Calculations on a Ga atom (with a share of the trapped electrons; neighbours O at 1.84, 1.87, 1.90 and 1.91 Å; nearest metal In at 3.07 Å; 2.26 Å from the defect) at an O vacancy (charge 0; the missing O was bonded to 1 In, 1 Ga and 1 Zn; nearest metals In at 1.8 Å, Zn at 1.9 Å, Ga at 2.3 Å, In at 2.9 Å and In at 3.5 Å) in InGaZnO4 in the amorphous state with LAK ΔSCF on r2SCAN geometries (remark: not checked against measurements; a learned potential made the glass) yield a core-level Ga 2p binding-energy shift (relative to its element's mean in the defect-free film) of 0.36 eV.